Calculated properties

formula  space group  case  functional  M<sub>tot</sub> per cell [Bohr magnetons]  largest atomic spin magnetic moment [Bohr magnetons]
tetragonal AlInMgTe<sub>4</sub>  No. 82  Ti atom occupying an In lattice site, sublattice concentration 1/5  LDA  1.003  0.848